DFT results

When Cl bound to the Nb vacancy in tetragonal NbAl3 (niobium trialuminide) (No. 139) (nearest neighbors of Cl: 8 Al) is calculated with r²SCAN, the shortest chlorine-aluminum distance is 2.43 angstrom and the d(Cl–V_Nb) with the vacancy at the nearest ideal Nb site is 1.00 angstrom.